DFT results

## TaAu2 in No. 139
r²SCAN results
bulk elastic modulus: 182 GPa

## La9YMg2 in No. 123
r²SCAN results
bulk elastic modulus: 27 GPa

## MgGe2Te3 in No. 71
r2SCAN+rVV10 results
bulk elastic modulus: 54 GPa

## PtAu2Sn6 in No. 162
r²SCAN results
bulk elastic modulus: 79 GPa